DFT results

With DFT-HSE06, we obtain for substitutional As neighboring substitutional Pt in diamond cubic Si (charge -1, spin 1, about C3v symmetry, nucleus: Si with 1 Pt at 2.31 Å and 3 Si at 2.33 to 2.36 Å, 2.31 Å from the atom with the most spin, mean of 3 alike) (remark: the ground state is unsure; sensitive to the k-mesh; rough, as it's sensitive to the k-mesh; the isotropic part lacks core polarization) a ²⁹Si isotropic hf coupling (A_xx + A_yy + A_zz)/3 of -63.3 MHz and a ²⁹Si dipolar hyperfine coupling T (A∥ = a_iso + 2T) of -9.75 MHz.